- monoclinic CsRbBe2As2 (space group Cm): r²SCAN+rVV10 Cs 5p orbital occupancy per atom 5.9, occupied Cs 5p band centre relative to the VBM -9.08 eV, Rb 4p orbital occupancy per atom 6.0, occupied Rb 4p band centre relative to the VBM -12.00 eV, As 4s orbital occupancy per atom 1.4, occupied As 4s band centre relative to the VBM -9.86 eV
- rhombohedral Tl3F4 (space group R-3m): hybrid DFT (HSE06) calculated bandgap 3.80 eV
- tetragonal SrAgF4 (space group I4_1/a): DFT (r2SCAN) bulk modulus 54 GPa
- monoclinic PtGeS4 (space group P2/m): r²SCAN+rVV10 occupied S 3p band centre relative to the VBM -3.00 eV
- tetragonal Sc4CoRu (space group P4/mmm): DFT (r2SCAN) magnetic moment on the cobalt atom 1.44 Bohr magnetons, magnetic moment on the ruthenium atom 0.06 Bohr magnetons
- monoclinic Mg(BF4)F (space group C2/c): DFT (r2SCAN) size of the B NMR quadrupolar coupling CQ 0.121 MHz, highest-frequency B NQR line 0.067 MHz
- Y3Ru2Ge3 (space group Cmcm): DFT (r2SCAN) shear modulus G 61.8 GPa, E-modulus 156 GPa, Poisson ratio 0.26, mass per unit volume 7.10 g/cm3, bulk modulus (K) 108 GPa, universal elastic anisotropy index 0.19
- NbAuGa (space group P21/m): DFT (r2SCAN) (remark: metallic, and in good metals electrons carry most of the heat) K/G 2.76, longitudinal sound velocity 4.33 km/s, shear sound velocity 2.14 km/s, average acoustic velocity 2.40 km/s, characteristic Debye temperature Θ 279 K, minimum lattice thermal conductivity κ_min 0.73 W/m-K